Calculated properties

Q: What does r²SCAN+rVV10 give for the Ta(110)/w-ZnO(0001)/Ta(110) capacitor in short circuit (8 cation planes thick, bcc Ta strained to fit the film, single domain, at the interface that the polarization points away from) (remark: not checked against measurements; an electrode reconstructed; an interface reacted)?
A: The areal density of O(film)–Ta(electrode) contacts is 42.1 per nm², the closest O(film)···Ta(electrode) contact is 2.06 angstrom, the mean interfacial bond length between film O and electrode Ta is 2.11 angstrom, the areal density of Zn(film)–Ta(electrode) contacts is 31.0 per nm², the closest Zn(film)···Ta(electrode) contact is 2.72 angstrom and the mean interfacial bond length between film Zn and electrode Ta is 2.95 angstrom.